| Crystal | Space group | System | Method | Result | observed |
|---|---|---|---|---|---|
| NaBiZr₂O₆ | #99 | - | PBE | mean atomic volume 14.8 Å³/atom | - |
| Ge9Si | R3m | -0.5% biaxial strain in the (0001) plane | SevenNet-0 (machine-learned potential) | mean atomic volume 23.2 Å³/atom | - |
| RbNiFeF₆ | #15 | - | PBE+U | formation energy from the elements -2.69 eV/atom | - |
| NbC | #225 | constrained to the HfC lattice | PBEsol | mean NN distance 2.305 Å; mean Nb-site bond distance (CN = 6) 2.305 Å | - |
| ReMoS₂Se₂ | #156 | - | PBE+D3(BJ) | density of states within about 0.4 eV of the Fermi energy 0.404 states/eV per atom | - |
| B₂NSb | #187 | - | LDA | mean atomic volume 17.0 Å³/atom | - |
| Na₂FBr | #59 | biaxially strained by -2.4% in the (100) plane | CHGNet 0.3.0 (machine-learned potential) | mean atomic volume 19.9 Å³/atom | - |
| zinc-blende MoN | - | - | SevenNet-l3i5 (machine-learned potential) | formation energy from the elements -0.10 eV/atom | MoN (phase not stated): formation enthalpy = -17 kcal/mol, or -0.369 eV/atom |
| ZrTi₃O₈ | #1 | biaxially strained by +0.5% in the (001) plane | PBE | mean atomic volume 12.5 Å³/atom | - |
| C15 TaV2 | Fd-3m | +3.6% biaxial strain in the (001) plane | PBE | lowest optical-branch frequency at the BZ center (negative for an imaginary mode) 137.2 cm-1 | - |
| HfSnSi₂O₈ | #3 | - | PET-OMAD-S (machine-learned potential) | mean atomic volume 11.0 Å³/atom | - |
| KAgIn₂Te₄ | #82 | - | PBE | crystallographic density D_x 4.619 g/cc; mean NN distance 2.911 Å; lattice parameter along the a axis 7.177 Å; lattice parameter c 12.38 Å; mean Te-site bond distance (CN = 3) 2.872 Å | - |
| Zr₃Fe₃Ge₂Si₁₀ | #3 | - | PBE | formation energy from the elements -0.22 eV/atom | - |
| La₂PbSnO₆ | #148 | - | LAK | calculated smallest valence-to-conduction band gap at the same k-point 3.312 eV | - |
| GaP | #166 | - | PBE+D3 | polycrystalline longitudinal elastic wave velocity v_l 6.008 km/s; transverse acoustic velocity v_T in polycrystalline form 3.550 km/s; elastic-constant Debye temperature T_D 424.2 K | GaP (F-43m): longitudinal speed of sound = 6.32 km/s (298 K), transverse speed of sound = 3.75 km/s; GaP (cubic, F-43m): Debye temperature = 445 K (300 K) |
| GeS | - | sheet | HSE06@PBE | ionization energy 5.52 eV | - |